Simulation summary

When He bound to the Ir vacancy in IrSi in Pnma, No. 62 (6 Si and 4 Ir around the helium atom) is calculated with DFT-r2SCAN, the shortest He-Si distance is 2.39 Å, the shortest He-Ir distance is 2.78 Å and the distance of He from the nearest ideal Ir site (a vacated one) is 0.09 Å.